crystal, symmetry, method, density of B p states at the Fermi level [per eV per atom of any kind]
Re2B3, P63/mmc, DFT-r2SCAN, 0.046
monoclinic LiY2B6, "P2/m, #10", DFT-r2SCAN, 0.179
orthorhombic LiYB4, "Cmmm, #65", DFT-r2SCAN, 0.231
orthorhombic LaRu2B2, "Fddd, #70", DFT-r2SCAN, 0.072